Task: estimate the r2SCAN meta-GGA result for tetragonal Pt5TlP in P4/mmm.
Answer: volume 16 Å³/atom